Simulation summary

Q: What does DFT (r2SCAN) give for MnFe$_4$Ga (space group P-1)?
A: The density ρ is 7.70 g/cm3, the energy above the lowest-energy combination of other phases is 50 meV per atom, the cohesive energy per atom is 4.17 eV per atom and the density of states at the Fermi level is 0.57 per eV per atom.

Q: What does r²SCAN+rVV10 give for PbGa$_2$Br$_4$ (space group Cmmm)?
A: The density ρ is 4.74 g/cm3, the energy above the lowest-energy combination of other phases is 124 meV per atom and the cohesive energy per atom is 2.85 eV per atom.

Q: What does r²SCAN+U give for TlCu(CO$_3$)(OH) (space group P6$_3$/m)?
A: The density ρ is 5.45 g/cm3 and the energy above the lowest-energy combination of other phases is 3 meV per atom.

Q: What does DFT (r2SCAN) give for Pd2V8O15 (space group C2/c)?
A: The density ρ is 5.57 g/cm3, the energy above the lowest-energy combination of other phases is 192 meV per atom, the cohesive energy per atom is 5.78 eV per atom and the density of states at the Fermi level is 0.21 per eV per atom.

Q: What does DFT (r2SCAN) give for MgGeN2 (space group I-42d)?
A: The density ρ is 4.43 g/cm3, the energy above the lowest-energy combination of other phases is 27 meV per atom and the cohesive energy per atom is 4.50 eV per atom.
When MgGeN2 (Pna21) is measured, the density is 4.41 g/cm³ (X-ray density, X-ray powder diffraction).

Q: What does r²SCAN+U give for thortveitite-type Mn$_2$P$_2$O$_7$?
A: The density ρ is 3.71 g/cm3 and the energy above the lowest-energy combination of other phases is -30 meV per atom.
In the lab, Mn2P2O7 (C2/m) shows a density of 3.707 g/cm³ (298 K).

Q: What does DFT (r2SCAN) give for BaLa$_2$Co (space group P-3m1)?
A: The density ρ is 5.31 g/cm3, the energy above the lowest-energy combination of other phases is 88 meV per atom, the cohesive energy per atom is 3.61 eV per atom and the density of states at the Fermi level is 0.68 per eV per atom.

Q: What does DFT (r2SCAN) give for Zr$_2$Ni$_3$ (space group Fdd2)?
A: The density ρ is 7.92 g/cm3, the energy above the lowest-energy combination of other phases is 54 meV per atom, the cohesive energy per atom is 5.46 eV per atom and the density of states at the Fermi level is 0.657 per eV per atom.
When Zr2Ni3 (amorphous) is measured, the density is 7.81 g/cm³.

Q: What does vdW-DF-cx give for Al$_2$SbAs (space group I-42d)?
A: The density ρ is 4.01 g/cm3 and the energy above the lowest-energy combination of other phases is 15 meV per atom.

Q: What does DFT (r2SCAN) give for Li$_2$SrSiS$_4$ (space group I-42m)?
A: The density ρ is 2.61 g/cm3 and the cohesive energy per atom is 4.26 eV per atom.
As measured, it has a density of 2.661 g/cm³ (tetragonal, X-ray density).

Q: What does revTPSS give for NbMnSi (space group P-62m)?
A: The density ρ is 7.12 g/cm3 and the density of states at the Fermi level is 0.53 per eV per atom.

Q: What does DFT (r2SCAN) give for CaLaC (space group C2/m)?
A: The density ρ is 3.36 g/cm3, the energy above the lowest-energy combination of other phases is 6 meV per atom, the cohesive energy per atom is 4.73 eV per atom and the density of states at the Fermi level is 0.60 per eV per atom.